Simulation summary

Task: estimate the PBEsol result for post-perovskite IrCaO3 (at 12 gigapascals).
Answer: spin polarization ratio near the Fermi energy -7.97 %

Task: estimate the PBE result for Ni3CdO4 [Pm-3m] (uniaxial [111] strain of -0.5%) (remark: doubtful).
Answer: spin polarization ratio near the Fermi energy -59.90 % and maximum local spin moment 1.661 μ_B

Task: estimate the optB86b-vdW result for Sr2ScReO6 [Fm-3m] (+2.25% biaxial strain in the (001) plane) (remark: doubtful).
Answer: spin polarization ratio near the Fermi energy 29.33 % and maximum local spin moment 0.630 μ_B

Q: What does PBE give for CuAu2Pd2Co [Pm] (+2% biaxial strain parallel to (001), zero out-of-plane strain)?
A: The spin polarization ratio near the Fermi energy is -58.49 %, the maximum local spin moment is 2.008 μ_B, the strain-induced change in total energy is 11.70 meV atom⁻¹ and the mean in-plane stress σ∥ (positive = tensile) is 5.961 GPa.

Task: estimate the PW91 result for a 2D slab of VS2 (in-plane strain: +2.4%, biaxial).
Answer: spin polarization ratio near the Fermi energy 0.51 % and mean normal membrane stress (tension positive) 2.045 N/m

Task: estimate the PBE result for SmSbTe [P4/nmm] (same cell size and shape as LaSbTe).
Answer: spin polarization ratio near the Fermi energy 79.14 % and maximum local spin moment 5.343 μ_B

Q: What does PBE give for Pd2PrSb2 [I4/mmm] (same cell size and shape as PrNi2Sb2)?
A: The spin polarization ratio near the Fermi energy is 82.19 % and the maximum local spin moment is 2.203 μ_B.

Task: estimate the PBEsol result for TiPt6Si6 [P6/mmm] (at 10 GPa).
Answer: spin polarization ratio near the Fermi energy 3.13 % and maximum local spin moment 0.273 μ_B